We ran RPBE-D3//r2SCAN+rVV10 on TaCl5 adsorbed on amorphous SiO2 with 4.1 Si-CH3 per nm² (coverage 0.69 per nm², intact) (remark: not checked against measurements; one small patch, and a learned potential made the glass) and found that its binding energy to the surface (negative if bound) is -0.43 eV.